{"compound": "tetragonal Pb₃Si₂C", "space_group": "I4̄m2", "method": "r²SCAN", "DOS near E_F (about ±0.4 eV) [states/eV per atom]": 0.195}
{"compound": "trigonal ordered Ta₀.₃₇₅Nb₀.₆₂₅N", "space_group": "P3m1", "method": "GGA-PBE", "DOS near E_F (about ±0.4 eV) [states/eV per atom]": 0.101}
{"compound": "tetragonal IrO₂", "space_group": "P4₂/mnm", "system": "F_O, 1 in every 16 substituted", "method": "GGA-PBE", "DOS near E_F (about ±0.4 eV) [states/eV per atom]": 0.484}
{"compound": "monoclinic ZrSnS₂Se₂", "space_group": "Pm", "system": "neutral Vac_Se (next to 2 Sn and 1 Zr), cell size N_atoms = 24", "method": "r2SCAN+rVV10", "DOS near E_F (about ±0.4 eV) [states/eV per atom]": 0.129}
{"compound": "Ge3C", "space_group": "P3m1", "method": "GGA-PBE", "DOS near E_F (about ±0.4 eV) [states/eV per atom]": 0.128}
{"compound": "tetragonal Nb₃B₂", "space_group": "P4/mbm", "system": "O_B, 1 in every 12 substituted", "method": "LDA", "DOS near E_F (about ±0.4 eV) [states/eV per atom]": 0.333}
{"compound": "rhombohedral Ti₆NbN₇", "space_group": "R3̄m", "system": "C_N (site 1 of 4), 14.3% C doping", "method": "LDA", "DOS near E_F (about ±0.4 eV) [states/eV per atom]": 0.422}
{"compound": "orthorhombic NbAl", "space_group": "Cmmm", "method": "GGA-PBEsol", "DOS near E_F (about ±0.4 eV) [states/eV per atom]": 0.544}